Computed values

r2SCAN run on Ba2FeO2F2 (space group I4/mmm, #139), at the lattice parameters of Sr2FeO2F2 finished: average distance from each atom to its closest neighbor = 2.279 Å, average distance from the Ba site to its 8 nearest neighbors = 2.569 Å
r2SCAN+D3(BJ) run on nickel dioxide (NiO2) (space group P63mc, #186), biaxially strained by -1.5% in the (0001) plane finished: lowest q = 0 optical phonon frequency ν_opt (minus sign if imaginary) = 33.99 1/cm